Crystal, Space group, System, Theory, Remark, Result
reaction CH2CHCH* + O* → CH2CHC* + OH* on the Ir(111) surface, -, -, RPBE//rev-vdW-DF2, not checked against measurements, reaction energy with each species adsorbed separately 0.03 eV
HfWSi, Pnma, r2SCAN-optimized geometry with lattice parameters b < a < c, PBEsol + Boltzmann transport with a constant mean free path, the same calculation in r2SCAN missed its lab check, effective carrier density derived from the magnitude of the averaged Hall coefficient at 295 K 2.72 ×10²² cm⁻³; Hall mobility at 295 K normalized to a 1 nm mean free path 1.16 cm2/V·s
CH3I adsorbate on Co(0001), -, -, r²SCAN+rVV10//rev-vdW-DF2, the same calculation in rev-vdW-DF2 missed its lab check on binding energies, Gibbs free energy change on adsorption (harmonic) at 200 °C and 10 Pa 0.02 eV; Gibbs free energy change on adsorption (harmonic) at 300 °C and 10 Pa 0.24 eV; Gibbs free energy change on adsorption (harmonic) at 400 °C and 10 Pa 0.45 eV
clean (110)-oriented NiAl surface, -, "O atom (in CO; bonded to C) of reacted CO2 (split into O (on Al and Ni) and CO (on Ni)), surface coverage 1.08 nm⁻²", r²SCAN ΔSCF on r²SCAN+rVV10 geometries, not checked against measurements; other products may be lower, "O 1s XPS chemical shift referenced to O bonded to C in the free CO2 molecule after addition of the adsorbate-free surface's work function -4.17 eV; initial-state component of the O 1s binding energy shift with respect to O bound to C in gaseous CO2, vacuum-referenced by adding the adsorbate-free surface's work function 0.22 eV; screening term in ΔEB(O 1s) relative to C-bound O in CO2(g), with the adsorbate-free work function φ added to the Fermi-referenced EB -4.39 eV"
am-SiO2 with a surface OH concentration of 4.1 per nm², -, "Si atom (in C6H15O3Si; bonded to 3 O, and to O of the surface) of the adsorbed product of the step O-H* + Si(OEt)4 → O-Si(OEt)3* + EtOH, surface coverage 0.69 nm⁻²", HSE06 ΔSCF on r²SCAN+rVV10 geometries, "not checked against measurements; one small patch, and a learned potential made the glass; the surface is metastable, as it has a lower form; the product may have lower forms", core-level Si 2p3/2 binding-energy shift (relative to Si bonded to 4 O in gaseous Si(OEt)4) 0.56 eV
amorphous In-Zn-O with In:Zn = 1:1, -, "Zn atom (bonded to 4 O; 2.52 Å from the defect) at interstitial H (charge -1; as a hydroxyl; nearest metals Zn at 2.5 Å, Zn at 2.5 Å, Zn at 2.6 Å, In at 2.6 Å and In at 2.6 Å)", r²SCAN, "such values missed their lab check; a learned potential made the glass; metals trap two of the electrons, and in HSE06 such forms are almost never as stable as charge +1", C_Q(⁶⁷Zn) 16.6 MHz; EFG tensor asymmetry 0.44
amorphous In-Ga-Zn oxide (In:Ga:Zn = 5:1:6), -, "O atom (of a hydroxyl; neighbours Zn at 1.96 Å (which has 4 O), Zn at 2.03 Å (5 O), In at 2.25 Å (5 O); H at 1.040 Å; 1.04 Å from the defect) at an O vacancy holding two H (charge +2; as one H on metal and a hydroxyl; the missing O was bonded to 1 In and 3 Zn; nearest metals Zn at 1.8 Å, In at 2.0 Å, Zn at 2.4 Å, Zn at 2.4 Å and In at 3.6 Å)", HSE06 on r²SCAN geometries, such values missed their lab check; a learned potential made the glass; includes a lasting rearrangement of the glass, ¹⁷O NMR quadrupolar coupling parameter C_Q -2.72 MHz; EFG tensor asymmetry 0.83
amorphous SiBCN with 8 at.% H (Si28B24N54C8H10 model), -, "one N2 molecule, lowest-energy solute site in one amorphous cell, centred 3.14 Å from the nearest atom of the solute-free host, minimum solute–host separation r(N–H) = 2.78 Å", rev-vdW-DF2 on r²SCAN+rVV10 geometries, "not checked against measurements; the glass is a bond-switching model; for the intact gas, which may also react with the glass", incorporation energy relative to the isolated gas species (negative if bound) -0.36 eV